Computed values

With transition-state theory on PBEsol, we obtain for a single Sb adatom at a close-packed step of Nb(110) (remark: the same calculation in r2SCAN+rVV10 missed its lab check on barriers; the prefactor is assumed, and may be tenfold off) a single-path rate of adatom descent at the step via atomic exchange at 25 °C of 2.5 s⁻¹, a single-path rate of adatom descent at the step via atomic exchange at 100 °C of 590 s⁻¹, a single-path rate of adatom descent at the step via atomic exchange at 250 °C of 310000 s⁻¹ and a single-path rate of adatom descent at the step via atomic exchange at 400 °C of 9.8e+06 s⁻¹.

Calculations on one Cu adatom at the A step of Mg(0001), the step with a square microfacet with transition-state theory on r2SCAN+rVV10 (remark: this method missed its lab check on barriers; the adatom is metastable, as it's lower once it enters or rearranges the surface; the prefactor is assumed, and may be tenfold off; only a scale, as the barrier is under 3 kT) yield a single-path rate of adatom descent at the step via atomic exchange at 25 °C of 1.1e+12 s⁻¹, a single-path rate of adatom descent at the step via atomic exchange at 100 °C of 1.1e+12 s⁻¹, a single-path rate of adatom descent at the step via atomic exchange at 250 °C of 1.1e+12 s⁻¹ and a single-path rate of adatom descent at the step via atomic exchange at 400 °C of 1.1e+12 s⁻¹.

With transition-state theory on RPBE with PBEsol's prefactor, we obtain for a single Pd adatom at a close-packed step of Rh(100) (remark: the same calculation in r2SCAN+rVV10 missed its lab check on barriers; the prefactor is assumed, and may be tenfold off) a single-path rate of adatom descent at the step via atomic exchange at 25 °C of 1.3e-09 s⁻¹, a single-path rate of adatom descent at the step via atomic exchange at 100 °C of 2.6e-05 s⁻¹, a single-path rate of adatom descent at the step via atomic exchange at 250 °C of 2.0 s⁻¹ and a single-path rate of adatom descent at the step via atomic exchange at 400 °C of 1000 s⁻¹.

With transition-state theory on RPBE with PBEsol's prefactor, we obtain for one Ni adatom at the A step of Ti(0001), the step with a square microfacet (remark: the same calculation in r2SCAN+rVV10 missed its lab check on barriers; the prefactor is assumed, and may be tenfold off) a single-path rate of adatom descent at the step via atomic exchange at 25 °C of 1600 s⁻¹, a single-path rate of adatom descent at the step via atomic exchange at 100 °C of 120000 s⁻¹, a single-path rate of adatom descent at the step via atomic exchange at 250 °C of 1.5e+07 s⁻¹ and a single-path rate of adatom descent at the step via atomic exchange at 400 °C of 2.3e+08 s⁻¹.

Calculations on isolated Pd(ads) at step B (triangular microfacet) of Zn(0001) with transition-state theory on r2SCAN+rVV10 (remark: this method missed its lab check on barriers; the adatom is metastable, as it's lower once it enters or rearranges the surface; the prefactor is assumed, and may be tenfold off; only a scale, as the barrier is under 3 kT) yield a single-path rate of adatom descent at the step via atomic exchange at 25 °C of 1.4e+12 s⁻¹, a single-path rate of adatom descent at the step via atomic exchange at 100 °C of 1.4e+12 s⁻¹, a single-path rate of adatom descent at the step via atomic exchange at 250 °C of 1.5e+12 s⁻¹ and a single-path rate of adatom descent at the step via atomic exchange at 400 °C of 1.6e+12 s⁻¹.

With transition-state theory on PBEsol, we obtain for a single Zn adatom at an A step (with a square microfacet) of Pd(111) (remark: the same calculation in r2SCAN+rVV10 missed its lab check on barriers; the prefactor is assumed, and may be tenfold off) a single-path rate of adatom descent at the step via atomic exchange at 25 °C of 120000 s⁻¹, a single-path rate of adatom descent at the step via atomic exchange at 100 °C of 3.4e+06 s⁻¹, a single-path rate of adatom descent at the step via atomic exchange at 250 °C of 1.6e+08 s⁻¹ and a single-path rate of adatom descent at the step via atomic exchange at 400 °C of 1.3e+09 s⁻¹.

Calculations on a single Pt adatom at a B step (with a triangular microfacet) of Al(111) with transition-state theory on RPBE with r2SCAN+rVV10's prefactor (remark: the same calculation in r2SCAN+rVV10 missed its lab check on barriers; the adatom is metastable, as it's lower once it enters or rearranges the surface; the prefactor is assumed, and may be tenfold off; only a scale, as the barrier is under 3 kT) yield a single-path rate of adatom descent at the step via atomic exchange at 100 °C of 1.9e+11 s⁻¹, a single-path rate of adatom descent at the step via atomic exchange at 250 °C of 3.8e+11 s⁻¹ and a single-path rate of adatom descent at the step via atomic exchange at 400 °C of 5.7e+11 s⁻¹.

With transition-state theory on RPBE with r2SCAN+rVV10's prefactor, we obtain for one Mo adatom at the A step of Ag(111), the step with a square microfacet (remark: the same calculation in r2SCAN+rVV10 missed its lab check on barriers; the adatom is metastable, as it's lower once it enters or rearranges the surface; the prefactor is assumed, and may be tenfold off; only a scale, as the barrier is under 3 kT) a single-path rate of adatom descent at the step via atomic exchange at 400 °C of 7.4e+10 s⁻¹.